Si<sub>2</sub>H<sub>6</sub>* scission to SiH<sub>3</sub>SiH<sub>2</sub>* + H* over Ni-terminated δ-phase Ni<sub>2</sub>Si (100) (lattice axes b < a < c) carrying 2.9 preadsorbed PF<sub>3</sub> per nm², surface cell area 1.05 nm² by r2SCAN+rVV10//rev-vdW-DF2 (remark: the same calculation in rev-vdW-DF2 missed its lab check on clean surfaces' barriers; the layer rearranges into a higher form than its reference, and a lower one may exist) -> E<sub>TS</sub> − E(separately adsorbed products) 0.19 eV, apparent activation energy relative to the gas-phase reactant -3.07 eV, transition-state energy relative to that on the clean surface, both referenced to the gas phase 0.37 eV
nitrogen in-diffusion at the stepped Mo(321) surface, 10.8 N/nm² (6/cell), weakest-bound adatom, surface → subsurface (≤ 2.15 Å deep), most stable site of each, rest on the surface by RPBE on rescaled rev-vdW-DF2 geometries (remark: not checked against measurements; a whole plane shifted sideways, so it may depend on the slab's size) -> overall classical barrier height (ZPE excluded) 2.00 eV
a-SiO<sub>2</sub> on monolayer MoS<sub>2</sub>, O atom (bonded to 3 Si at 1.76 to 1.80 Å; 4.4 Å from the defect's centre; 5.5 Å into the amorphous SiO2 from the interface) at an O vacancy (charge +2; 1.8 Å into the amorphous SiO2 from the interface) in a stack by HSE06 on HSE06+D3(BJ) geometries (remark: one small model of the interface; includes a wider rearrangement of the stack) -> ground-state O partial charge from intrinsic atomic orbitals -0.83 e
alpha-quartz SiO<sub>2</sub> (P3<sub>2</sub>21), Cd-on-Si substitution (CdSi), charge -1, spin 1/2, about C1 symmetry, nucleus: Cd with 4 O at 2.03 to 2.40 Å, part of the defect, 2.4 Å from the atom with the most spin by hybrid DFT (HSE06) (remark: the isotropic part lacks core polarization) -> cadmium-111 principal hyperfine constant smallest in magnitude 20.8 MHz, second-largest-magnitude principal value of the ¹¹¹Cd hyperfine tensor 22.2 MHz, ¹¹¹Cd principal hyperfine coupling of largest magnitude 25.3 MHz
bare Ru(10-10), etch step SF6(g) → 2 F (each on 2 Ru) + SF4 (on 1 Ru), where the SF4 is held only through its F, with no bond from its S to the surface (SF6 breaking its S-F bond), 0.92 nm² cell by r2SCAN+rVV10 (remark: r2SCAN+rVV10's magnetism here may be an artefact) -> fluorine-sulfur distance in the transition-state geometry, for the bond that breaks 1.72 Å, ω<sub>imag</sub> at the TS, lower bound on its absolute value 373 cm^-1
GaN in the P63mc structure containing 6.1×10²⁰ calcium impurities per cubic centimeter on 1.39% of the gallium lattice positions, periodic neutral impurities, r2SCAN lattice of the undoped host, spin-orbit coupling neglected by LAK on r2SCAN geometries (remark: not checked against measurements; its carriers are neither clearly free nor bound) -> supercell magnetic moment per dopant atom 0.77 Bohr magnetons, on-site magnetic moment of calcium 0.02 Bohr magnetons, contribution of Ca's neighbours to the magnetic moment 0.28 Bohr magnetons
gas-phase reaction NbCl<sub>5</sub> + CH<sub>3</sub>CH<sub>2</sub>OH → Nb(CH<sub>3</sub>CH<sub>2</sub>O)Cl<sub>4</sub> + HCl by ωB97X-D3(BJ) -> activation entropy at 298 K and 1 bar relative to the separated reactants on the singlet surface -169.0 J/(mol K), zero-point energy correction to the activation enthalpy from separated reactants (singlet pathway) -8.8 kJ mol⁻¹
4H-SiC, S-C pair (SC–CSi), 4H polytype, charge +1, spin 1/2, on the hexagonal site of C and the quasi-cubic site of Si, about Cs symmetry, nucleus: C with 4 Si at 1.87 to 1.90 Å, 4.34 Å from the atom with the most spin, mean of 2 alike by hybrid DFT (HSE06) -> A(¹³C) principal value (smallest in magnitude) 14.4 MHz, A(¹³C) principal value (second largest in magnitude) 14.4 MHz, largest-magnitude principal value of the ¹³C hyperfine tensor 18.4 MHz, core-polarization correction to the ¹³C Fermi-contact hyperfine coupling -0.96 MHz
a-In–Ga–Zn–O with cation ratio In:Ga:Zn = 4:1:1, O atom (neighbours In at 2.08 Å (which has 6 O), In at 2.08 Å (6 O), In at 2.13 Å (5 O)), defect-free quenched configuration #5, spectral broadening 1 eV, measured ZnO peak used as the energy calibration standard by r2SCAN with half a core hole (remark: such values missed their lab check; a learned potential made the glass) -> O K-edge absorption onset at a cross section of 0.25 Mb 531.40 eV, centroid energy of the O K-edge absorption spectrum between 528 and 548 eV 538.09 eV, E<sub>peak</sub> (O K-edge XAS, peak 1 of 2) 533.3 eV, hν at the 2nd of 2 O K-edge absorption maxima 538.6 eV
amorphous In-Ga oxide (In:Ga = 1:5), O atom (bonded to 3 Ga; 3.76 Å from the defect) at interstitial H (charge -1; as a hydroxyl; nearest metals Ga at 2.6 Å, In at 2.7 Å, Ga at 2.8 Å, Ga at 2.9 Å and Ga at 3.2 Å) by DFT (r2SCAN) (remark: such values missed their lab check; a learned potential made the glass; metals trap two of the electrons, and in HSE06 such forms are almost never as stable as charge +1; includes a lasting rearrangement of the glass; the sign means little, as η is near 1) -> nuclear quadrupole coupling constant C_Q of ¹⁷O 4.36 MHz, electric field gradient asymmetry parameter 0.99
adsorbed Pd cluster of size n = 2 on Rh(111), most favorable lying-down configuration by DFT (PBEsol) -> shortest Pd-Pd internuclear distance in the cluster 2.68 Å, min. distance to a surface rhodium atom 2.55 Å, cluster charge by Bader (QTAIM) partitioning -0.08 e, cluster net spin magnetic moment from Hirshfeld analysis 0.0 Bohr magnetons, cluster–support adhesion energy, E<sub>adh</sub> (gas-phase cluster fixed in the adsorbed geometry as reference, positive for binding) 6.43 eV
cleavage of the Si–N bond by aqueous HF<sub>2</sub>⁻ in the SiF<sub>3</sub>-NHSi(CH<sub>3</sub>)<sub>3</sub> cluster model of SiCN, 3 additional explicit water molecules, 1 M etchant, associative mechanism by ωB97M-V/SMD//B3LYP-D4 (remark: this method missed its lab check; in ωB97M-V/SMD it lies below a neighboring minimum, so is no barrier from that side) -> G<sub>rel</sub> of the Si–F bond-forming, H-transfer transition state TS1 (25 °C, zero at separated reactants) 27.8 kJ mol⁻¹